SnO, 2D sheet, in-plane strain: +2%, biaxial by GGA-PBEsol → energy relative to the unstrained cell 6.550 meV/atom, mean in-plane stress, positive in tension 1.431 N/m
Na5LiS6 (Amm2) by WC → hole mass (harmonic mean over directions) 0.972 m_e